Computed values

Task: estimate the r2SCAN with HSE06's shift result for amorphous Si40Ge16Te44 (remark: a learned potential made the glass; this method failed a lab check: Tauc gap, between like materials).
Answer: calculated Tauc gap 0.694 eV

Task: estimate the r2SCAN with HSE06's shift result for GeO2–Nb2O5–TiO2 glass (73.7 mol% GeO2, 17 mol% Nb2O5, 9.4 mol% TiO2) (remark: a learned potential made the glass).
Answer: calculated Tauc gap 4.720 eV and refractive index at 633 nm 1.838

Q: What does r2SCAN with HSE06's shift give for Ge21Sb37Te42 glass (at.%) (remark: a learned potential made the glass; this method failed a lab check: Tauc gap, between like materials)?
A: The calculated Tauc gap is 0.379 eV.

Task: estimate the r2SCAN with HSE06's shift result for Al0.52Hf0.48O0.8N0.63 glass (remark: a learned potential made the glass).
Answer: calculated Tauc gap 3.634 eV and refractive index at 633 nm 2.167

Q: What does r2SCAN with HSE06's shift give for amorphous Si61Al39 oxynitride with 54% N (remark: a learned potential made the glass)?
A: The calculated Tauc gap is 5.015 eV and the refractive index at 633 nm is 1.850.

Q: What does r2SCAN with HSE06's shift give for B2O3–MgO–CaO glass (37.9 mol% B2O3, 40 mol% MgO, 22.1 mol% CaO) (remark: a learned potential made the glass)?
A: The calculated Tauc gap is 6.700 eV and the refractive index at 633 nm is 1.613.

Task: estimate the r2SCAN with HSE06's shift result for SiO2–Al2O3–MgO glass (66.3 mol% SiO2, 20.5 mol% Al2O3, 13.3 mol% MgO) (remark: a learned potential made the glass).
Answer: calculated Tauc gap 6.420 eV and refractive index at 633 nm 1.542

Q: What does r2SCAN with HSE06's shift give for amorphous Si95Ca5 oxynitride with 90% N (remark: a learned potential made the glass)?
A: The calculated Tauc gap is 4.514 eV and the refractive index at 633 nm is 1.994.

Task: estimate the r2SCAN with HSE06's shift result for Ge35Sb21Te13S31 glass (at.%) (remark: a learned potential made the glass; this method failed a lab check: Tauc gap, between like materials).
Answer: calculated Tauc gap 0.537 eV

Task: estimate the r2SCAN with HSE06's shift result for TiO2–ZrO2–HfO2 glass (37 mol% TiO2, 37 mol% ZrO2, 26 mol% HfO2) (remark: a learned potential made the glass).
Answer: calculated Tauc gap 4.277 eV and refractive index at 633 nm 2.252

Q: What does r2SCAN with HSE06's shift give for amorphous Si61Sr39 oxide (remark: a learned potential made the glass)?
A: The calculated Tauc gap is 6.138 eV and the refractive index at 633 nm is 1.612.

Q: What does r2SCAN with HSE06's shift give for HfO2–Al2O3 glass (85.1 mol% HfO2, 14.9 mol% Al2O3) (remark: a learned potential made the glass)?
A: The calculated Tauc gap is 5.498 eV and the refractive index at 633 nm is 2.014.